First-principles data

With LDA, we obtain for a neutral V_Ca center in CaMgLaAg [P4mm] (relative to the pure elements, supercell of 32 atoms) (remark: doubtful: it includes the strain energy of another functional's geometry) an E_f of 1.44 eV. With PBEsol, we obtain for a neutral Pt_Pd center (next to 2 Mg, 8 Pd and 2 Pt) in Mg2Pt3Pd8 [P-1] (relative to the pure elements, supercell of 26 atoms) an E_f of -0.02 eV. Calculations on ordered Ga0.4Al0.6P0.2Sb0.6As0.2 [C2] with HSE06 yield a calculated bandgap energy of 1.23 eV. Calculations on a Pd_Au center in A15 Zr3Au [Pm-3n] (on 1 of 8 sublattice sites) with PBEsol yield an energy of substitution of 0.33 eV. Calculations on a neutral Hf vacancy in HfTi6Sn4 [R-3m] (44-atom cell) with r²SCAN yield a maximum displacement of a host atom from its unrelaxed position of 0.409 Å. Calculations on BaCoGa6 [P4/mmm] with PET-OMat-S (machine-learned potential) yield a stiffness matrix element C44 of 30.23 GPa and a Poisson's ratio νH in the Hill approximation of 0.278. With HSE06, we obtain for the (010) surface of CuClI [P-1] (11.7 Å film) (remark: doubtful: it includes the strain energy of another functional's geometry) a surface energy per unit area of 0.33 J m-2. Calculations on the (10-10) face of Zr3RhCo2Ga3 [P-62m] (d_slab = 18.0 Å) with r²SCAN yield a workfunction of 4.03 eV. Calculations on a Ge_Sn center in Pb4SnSeTe4 [R-3m] (on 1 of 4 sublattice sites) with SevenNet-l3i5 (machine-learned potential) yield an energy of substitution of 0.55 eV. Calculations on Ti substituting for Sb (site 3 of 3) in SbTe [P-3m1] (1 in 18) with r²SCAN (remark: doubtful: the moment doesn't fit the electron count, so bands are partly filled on this k-mesh) yield a total magnetic moment per cell of 0.556 Bohr magnetons and a largest local magnetic moment (spin contribution) of 0.127 Bohr magnetons. With r²SCAN, we obtain for a neutral Cd_Zn center (site 1 of 4) in Cd3Zn4O7 [Cm] (relative to the pure elements, supercell of 28 atoms) an E_f of 1.06 eV. With HSE06, we obtain for Lu substituting for Ca in CaGe2O5 [P-1] (1 in 4) a calculated widest gap in the density of states around EF of 4.102 eV and a calculated energy gap between occupied and unoccupied states of 0.000 eV. With r²SCAN, we obtain for Y2FeC4 [Ibam] an electronic density of states near the Fermi level (within about 0.4 eV) of 0.172 states/eV per atom. Calculations on the (0001) surface of Co3Ga4 [R-3m] (12.8 Å film) with r²SCAN yield an electronic density of states near the Fermi level (within about 0.2 eV) of 0.648 states/eV per atom. With optB88-vdW, we obtain for a Hf_Nb center in NbTe5 [Cmcm] (on 1 of 6 sublattice sites) (remark: doubtful: the cells may differ in a second way, such as a distortion that only some of them made, so their differences needn't come from the stated change) an electronic density of states near the Fermi level (within about 0.4 eV) of 0.384 states/eV per atom. With r²SCAN, we obtain for a Co_Cu center in RhNiCuZn [F-43m] (on 1 of 8 sublattice sites) a length of lattice vector a of 5.809 Å, an average distance from the dopant site to its 8 nearest neighbors of 2.490 Å and a volumetric strain based on volume per atom of 0.278 %. With PBEsol, we obtain for the (110) face of La3Ni2Si3 [Cmcm] (d_slab = 7.6 Å) an electronic density of states near the Fermi level (within about 0.2 eV) of 0.843 states/eV per atom. Calculations on a Nb_Sb center (site 2 of 4) in Sb8Te3 [R-3m] (doped with 12.5% niobium) with HSE06+D3(BJ) yield an electronic density of states near the Fermi level (within about 0.4 eV) of 0.389 states/eV per atom. With HSE06, we obtain for a Ga_Sn center (next to 3 Mg and 6 Yb) in YbMgSn [P31m] (on 1 of 9 sublattice sites) (remark: doubtful: it includes the strain energy of another functional's geometry) an energy of substitution of 0.91 eV. Calculations on a Ca_Ti center in LiNbO3-type magnesium titanate [R3c] (on 1 of 8 sublattice sites) with PBEsol yield a calculated widest gap in the density of states around EF of 2.948 eV and a calculated energy gap between occupied and unoccupied states of 0.000 eV. Measurements on undoped MgTiO3 (geikielite, R-3) find a band gap of 3.7 eV. With LDA, we obtain for a sheet of Ca2MnBr6 [C2/m] (2 layers) a magnetization M of 0.56 μ_B/atom. Calculations on the (100) face of W3Al8 [C2/m] (d_slab = 13.4 Å) with EV93 yield an electronic density of states near the Fermi level (within about 0.2 eV) of 0.459 states/eV per atom. Calculations on Ba3As2O8 [R-3m] with PBE0-1/3 yield a calculated widest gap in the density of states around EF of 7.801 eV and a calculated energy gap between occupied and unoccupied states of 7.801 eV. With HSE06, we obtain for Mg5La4Y [P4/mmm] (remark: doubtful: it includes the strain energy of another functional's geometry) a formation energy per atom of -0.16 eV/atom. Calculations on KRb5Br6 [Cm] with DSH yield a calculated bandgap energy of 7.51 eV. Calculations on the (100) face of Ti4Nb4Rh [I4/mmm] (d_slab = 9.6 Å) with PBEsol yield a workfunction of 3.55 eV. With r²SCAN, we obtain for an Ag_Rh center in HfRhNi4 [F-43m] (on 1 of 4 sublattice sites) an electronic density of states near the Fermi level (within about 0.4 eV) of 1.069 states/eV per atom. With r²SCAN, we obtain for the (311) face of diamond cubic silicon [Fd-3m] (H-passivated thin film, t = 13.1 Å) an ionization energy of 4.99 eV. Calculations on a neutral H_i center in Ge7S3Se4 [Cm] (relative to the pure elements, supercell of 42 atoms) with HSE06 (remark: doubtful: it includes the strain energy of another functional's geometry) yield an E_f of 1.66 eV. Calculations on the (010) face of ordered Ga0.6Al0.4P0.8Sb0.2 [Cm] (d_slab = 3.9 Å) with HSE06 yield an ionization energy of 5.99 eV. With HLE17, we obtain for a sheet of CaI2 [R-3m] (4 layers) an ionization energy of 8.14 eV. Calculations on a neutral V_Pd center in TiPdNiSn [F-43m] (relative to the pure elements, supercell of 32 atoms) with MS-PBEl (remark: doubtful: it includes the strain energy of another functional's geometry) yield an E_f of 1.05 eV.